compound; symmetry; system; method; result
CSe2; Cmce, #64; -; Boltzmann transport with scattering in proportion to the density of states (r2SCAN's bands fitted to HSE06's, with spin-orbit coupling); "Seebeck coefficient with 10²¹ electrons per cm³ at 600 K, with scattering in proportion to the density of states -23 μV/K; Seebeck coefficient with 10²¹ holes per cm³ at 600 K, with scattering in proportion to the density of states 14 μV/K"
lead vanadium oxide (PbVO3); P2_1/m, #11; -; r2SCAN+U; density 6.82 g/cm³
tin tungsten oxide (SnWO4); P2_1/c, #14; -; DFT-r2SCAN; "density 7.09 g/cm³; energy above competing phases 47 meV/atom; cohesive energy 5.74 eV/atom"
CoNiBe2; Fm-3m; -; DFT-PBEsol; calculated band gap 0.00 eV
ScNbB4; P6/mmm; -; DFT-r2SCAN; bulk modulus 244 GPa
calcium lanthanum selenide (CaLa2Se4); I-42d, #122; (112) face; DFT-r2SCAN; surface energy 0.60 J/m2
potassium sodium lithium silicide (K2NaLiSi4); P2_1/c, #14; temperature: 300; Boltzmann equation in PET-MAD, on a structure that the potential relaxed and DFT didn't; "share of the lattice thermal conductivity that is tunnelling between modes at 300 K by the Boltzmann equation in a learned potential 35.00 %; share of the heat-carrying phonons' scattering that is by four-phonon collisions at 300 K by the Boltzmann equation in a learned potential 12.0 %; free path beyond which half of the heat is carried at 300 K by the Boltzmann equation in a learned potential 7.2 nm; lattice thermal conductivity along a at 300 K by the Boltzmann equation in a learned potential 0.63 W/(m K); lattice thermal conductivity along b at 300 K by the Boltzmann equation in a learned potential 0.89 W/(m K); lattice thermal conductivity along c at 300 K by the Boltzmann equation in a learned potential 0.52 W/(m K)"
LiCu2TaTe4; P-42m; temperature: 600, bands: hse06, carriers: holes, doping: 19; AMSET without the carriers' screening of phonons (r2SCAN's bands fitted to HSE06's, with spin-orbit coupling); "Seebeck coefficient with 10¹⁹ holes per cm³ at 600 K by AMSET 385 μV/K; peak power factor with holes at 600 K by AMSET along the best axis 24.9 μW/(cm K²); ratio of the best axis's peak power factor with holes at 600 K by AMSET to the worst axis's at that doping 18.8"